PET-OMat-S (machine-learned potential) run on Pd20Ag3Au in #139 finished: volume per atom = 16 Å³ per atom
DFT (LDA) run on (100)-oriented LaCuGa3 surface in #107, film 4.2 angstroms in thickness finished: surface energy σ = 1.3 J m-2
DFT (r2SCAN) run on SrAu10Zn2 in #2, Au_i⁰, 26-site supercell, all Δμ = 0 relative to the elemental phases finished: E_f = 1.1 eV
hybrid DFT (HSE06) run on BaCo2Ge2 in I4/mmm, (100) surface, 7.9 Å film finished: electronic density of states near the Fermi level (within about 0.2 eV) = 0.310 states/eV per atom
DFT (PBEsol) run on D03 Fe3Ge (remark: doubtful: the average over energy may be far from the value at the Fermi level itself, and can even change the other way) finished: electronic density of states near the Fermi level (within about 0.4 eV) = 0.882 states/eV per atom, electron spin polarization in an energy window around EF = 1.11 %
rev-vdW-DF2 run on SnSi3S6 in R3 finished: electron effective mass m* = 0.72 m_0
DFT (PBEsol) run on Ru7Rh2Ni in P3m1 finished: K0 = 320 GPa
optB88-vdW run on Hf6Zn4InPb in #139 finished: electronic density of states near the Fermi level (within about 0.4 eV) = 0.739 states/eV per atom
DFT (r2SCAN) run on (11-20)-oriented InAl3N2P2 surface in #156, film 3.5 angstroms in thickness finished: ionization potential (IP) = 5.8 eV
DFT (r2SCAN) run on CaPdSnGe in #36 finished: volume per atom = 21 Å³ per atom
DFT (r2SCAN) run on In5Al3As8 in #160, Sn_Al (site 1 of 3), 1 in every 9 substituted (remark: doubtful) finished: net spin magnetic moment per cell = 0.375 μB, highest spin moment of any atom = 0.058 μB
MACE-MPA-0 (machine-learned potential) run on CaCu4P2 in R-3m, O substituting for P, 1 in 8 finished: energy of substitution = -1.2 eV
DFT (PBEsol) run on (110)-oriented CoNiCuAl surface in #216, film 6.0 angstroms in thickness finished: mean nearest-neighbor separation = 2.395 Å, geometric slab thickness excluding atomic radii = 4.063 Å, minimum interatomic distance = 2.361 Å
DFT (r2SCAN) run on YAu6Al in C2/m, neutral Al vacancy, 32-atom cell, from the pure elements finished: E_f = 1.3 eV
DFT (PBEsol) run on BaAl2Ge2 in I4/mmm, (101) surface, 8.1 Å film finished: surface energy σ = 0.7 J m-2
PBEsol+SOC run on Cs2PdSb2 in #15 finished: calculated largest gap near EF = 0.841 eV, calculated occupied-unoccupied gap = 0.841 eV